Computed values

Crystal, Space group, System, Theory, Result
SnVO₄, "Cmmm, #65", "(1,1) superlattice", HSE06+BSE, exciton binding energy (lowest direct state) 1.738 eV; lowest optically allowed excitonic transition energy 2.397 eV
Nb₃Ti₃Si₂, "Pmm2, #25", "(1,1) superlattice", TPSS, heat of formation -0.37 eV per atom
Rh₃Zn₃Ti₂, "R-3m, #166", "(1,1) superlattice", LDA, average DOS within approximately ±0.4 eV of the Fermi level 0.876 states/eV per atom
Al₄In₂YGd, "P4/mmm, #123", "(1,1) superlattice", PBEsol, calculated density 5.898 g/cm^3; mean NN distance 3.064 Å; unit-cell edge length a 4.378 Å; length of lattice vector c 8.575 Å; average distance d_avg from Y to the 12 nearest atoms 3.074 Å; average distance d_avg from Gd to the 12 nearest atoms 3.075 Å